Calculated properties

substrate-free ZrO2 film 6 cation layers thick, cut parallel to the (101) plane of the tetragonal P42/nmc crystal, indexed on a 3.6 × 3.6 × 5.2 Å cell, with 2 H2O taken up on each face, doped with 1 Sr for Zr and 1 O vacancy per 45 Å² cell, dopants in the outermost cation layer by r²SCAN on r²SCAN+rVV10 geometries (remark: the same calculation in r2SCAN+rVV10 missed its lab check; includes a rearrangement of a face with the dopants in the middle) => segregation energy from the film's middle (negative if favorable) -1.858 eV per Sr
a shorted capacitor of polar (Pca21) ZrO2 (111) between Ru(0001) electrodes, 6 cation planes thick, hcp Ru strained to fit the film, abrupt single-domain model, polarization counted from cubic fluorite, with 1/2 O added and 1/2 H added for each outermost cation at its top interface, polarized toward the top interface, at the interface that the polarization points away from by r²SCAN+rVV10 (remark: not checked against measurements) => distance from the film's outermost cations to the electrode's first plane 2.90 Å, buckling of the electrode's first plane 0.15 Å, Bader charge of the nearer half of the electrode 1.53 e/nm², mean Bader charge of the film's outermost O -1.24 e, greatest height of the film's O beyond its outermost cations 1.00 Å